crystal & method & interface energy [J/m²] \\
\hline
YGe in contact with SiGe(110) & r2SCAN & 0.74 \\